DFT results

When the 180° domain wall parallel to (31-40) in AlN (wurtzite, P6_3mc) (an IDB* with a kink every 3½ cells, whose step moves those kinks, at -2% biaxial strain across the polar axis) is calculated with r2SCAN+rVV10, the mean bond length dav of Al away from the domain wall is 1.870 angstrom, the mean Al bond length at the domain wall is 1.861 angstrom and the mean bond length about Al atoms at the energy maximum along the wall-migration path is 1.859 angstrom.